| Crystal | Symmetry | Theory | Formation energy [eV per atom] |
|---|---|---|---|
| Mg2SnCdTe4 | C2/m | PET-MAD-S 1.6 (machine-learned potential) | -0.65 |
| ScAlSi2 | P-3m1 | PET-OMat-S (machine-learned potential) | -0.33 |